PET-OMat-S (machine-learned potential) gives intermetallic Au5In in No. 123 a G_VRH of 13.31 GPa, an isotropic Young's modulus in the Voigt–Reuss–Hill (VRH) scheme of 38.35 GPa, an energy difference ΔE with respect to the R32 phase of 18.24 meV atom⁻¹ and a Poisson's ratio (Voigt–Reuss–Hill average) of 0.441.

hybrid DFT (HSE06) predicts that intermetallic IrCo5Ag2 in No. 38 (under uniaxial strain of +0.5% in the [001] direction) (remark: doubtful: the run may have ended in a false, metastable or unconverged electronic or spin state) has a density of states within about 0.2 eV of the Fermi energy of 0.318 states/eV per atom, a spin polarization ratio near the Fermi energy of -43.32 % and a maximum atom-resolved spin moment of 2.256 μB.

HSE06+D3 predicts that SiH8 in I-4m2 (at 0.5 GPa) (remark: without LO-TO splitting) has a highest-frequency Γ mode without LO–TO splitting of 4339 cm-1.

MACE-MPA-0 (machine-learned potential) predicts that HgMn6Se7 in I-4m2 has a heat of formation of -0.39 eV/atom.